According to r2SCAN+rVV10, monoclinic C₁₂H₁₆O₃S (P2₁) has a S 3p orbital occupancy per atom of 2.8 and an occupied S 3p band center relative to the valence band maximum of -4.54 eV.

At the r2SCAN+U level, KSr2UO5 (Immm) shows a K 3p orbital occupancy per atom of 6.0, an occupied K 3p band center relative to the valence band maximum of -14.20 eV, a U 6d orbital occupancy per atom of 1.7, an occupied U 6d band center relative to the valence band maximum of -3.94 eV, a U 5f orbital occupancy per atom of 2.6 and an occupied U 5f band center relative to the valence band maximum of -1.59 eV.

At the DFT (r2SCAN) level, AgVF6 (P42/mcm) shows an Ag 4d orbital occupancy per atom of 9.9, an occupied Ag 4d band center relative to the valence band maximum of -0.48 eV, a V 3d orbital occupancy per atom of 2.6, an occupied V 3d band center relative to the valence band maximum of -5.55 eV, a F 2p orbital occupancy per atom of 5.5 and an occupied F 2p band center relative to the valence band maximum of -3.94 eV.

According to r2SCAN+rVV10, C17H14AgClN2O5 (P21/m) has an Ag 4d orbital occupancy per atom of 9.8, an occupied Ag 4d band center relative to the valence band maximum of -2.08 eV, a C 2p orbital occupancy per atom of 2.7, an occupied C 2p band center relative to the valence band maximum of -5.24 eV, an O 2p orbital occupancy per atom of 4.7 and an occupied O 2p band center relative to the valence band maximum of -3.82 eV.

According to DFT (r2SCAN), trigonal Ca₄V₂O₉ (P3̄c1) has a V 3d orbital occupancy per atom of 2.8, an occupied V 3d band center relative to the valence band maximum of -3.62 eV, an O 2p orbital occupancy per atom of 5.1 and an occupied O 2p band center relative to the valence band maximum of -2.28 eV.

At the r2SCAN+U+rVV10 level, hexagonal K₃Cr₂Cl₉ (P6₃/m) shows a K 3p orbital occupancy per atom of 6.0, an occupied K 3p band center relative to the valence band maximum of -11.71 eV, a Cr 3d orbital occupancy per atom of 4.5, an occupied Cr 3d band center relative to the valence band maximum of -2.00 eV, a Cl 3p orbital occupancy per atom of 5.5 and an occupied Cl 3p band center relative to the valence band maximum of -1.81 eV.

According to DFT (r2SCAN), tetragonal Sr₂PdAg₃Ga₄ (P4̄m2) has a Ga 4p orbital occupancy per atom of 2.5 and a Ga 4p-band center vs. E_F (occupied states) of -2.44 eV.

At the DFT (r2SCAN) level, hexagonal Zr₆RhSb₂ (P6̄2m) shows a Sb 5p orbital occupancy per atom of 3.6 and a Sb 5p-band center vs. E_F (occupied states) of -3.61 eV.

According to DFT (r2SCAN), monoclinic YNbB₃ (P2₁/m) has an Y 4d orbital occupancy per atom of 2.0, an Y 4d-band center vs. E_F (occupied states) of -2.53 eV, a Nb 4d orbital occupancy per atom of 4.0, a Nb 4d-band center vs. E_F (occupied states) of -2.92 eV, a B 2p orbital occupancy per atom of 2.5 and a B 2p-band center vs. E_F (occupied states) of -4.10 eV.

At the DFT (r2SCAN) level, orthorhombic Sc₃S₄ (Cmmm) shows a Sc 3d orbital occupancy per atom of 1.7, a S 3p orbital occupancy per atom of 4.8 and a S 3p-band center vs. E_F (occupied states) of -4.33 eV.

At the DFT (r2SCAN) level, cubic NbMn₂ (Fd3̄m) shows a Nb 4d orbital occupancy per atom of 4.4, a Nb 4d-band center vs. E_F (occupied states) of -1.89 eV, a Mn 3d orbital occupancy per atom of 5.7 and a Mn 3d-band center vs. E_F (occupied states) of -2.87 eV.

At the DFT (r2SCAN) level, Y2Cu5Al5 (Pmmm) shows an Y 4d orbital occupancy per atom of 2.2, an Y 4d-band center vs. E_F (occupied states) of -2.32 eV, a Cu 3d orbital occupancy per atom of 9.7, a Cu 3d-band center vs. E_F (occupied states) of -3.64 eV, an Al 3p orbital occupancy per atom of 2.6 and an Al 3p-band center vs. E_F (occupied states) of -3.40 eV.

At the DFT (r2SCAN) level, orthorhombic ZnScRhO₄ (Imma) shows an O 2p orbital occupancy per atom of 5.0 and an occupied O 2p band center relative to the valence band maximum of -4.31 eV.

At the r2SCAN+rVV10 level, monoclinic BaOs₂O₈ (C2/m) shows a Ba 5p orbital occupancy per atom of 5.9, an occupied Ba 5p band center relative to the valence band maximum of -12.59 eV, an Os 5d orbital occupancy per atom of 4.8, an occupied Os 5d band center relative to the valence band maximum of -7.25 eV, an O 2p orbital occupancy per atom of 4.7 and an occupied O 2p band center relative to the valence band maximum of -4.79 eV.

At the r2SCAN+rVV10 level, monoclinic Ba₃CaTe₄ (P2/c) shows a Ba 5p orbital occupancy per atom of 6.0, an occupied Ba 5p band center relative to the valence band maximum of -12.59 eV, a Te 5s orbital occupancy per atom of 1.9, an occupied Te 5s band center relative to the valence band maximum of -9.45 eV, a Te 5p orbital occupancy per atom of 5.4 and an occupied Te 5p band center relative to the valence band maximum of -1.11 eV.

At the r2SCAN+rVV10 level, monoclinic C₇H₇NO (P2₁/c) shows a C 2p orbital occupancy per atom of 2.7, an occupied C 2p band center relative to the valence band maximum of -5.09 eV, a H 1s orbital occupancy per atom of 0.7, an occupied H 1s band center relative to the valence band maximum of -5.91 eV, an O 2p orbital occupancy per atom of 4.6 and an occupied O 2p band center relative to the valence band maximum of -4.07 eV.